First-principles data

ωB97M-V/SMD//B3LYP-D4 with no outer waters predicts that aqueous [Ce(H2PO4)2(H2O)6]⁺ (square antiprismatic, doublet, ligand bound by 2 phosphoryl O, protonated at phosphoryl O ×4; ligand, in any protonation state: phosphate) has a lowest cerium–phosphoryl O Wiberg bond order of 0.44, a highest Ce–phosphoryl O Wiberg bond index to the ligand of 0.48, a smallest WBI between Ce and a coordinated water molecule of 0.28 and a maximum cerium–water bond order (Wiberg) of 0.30.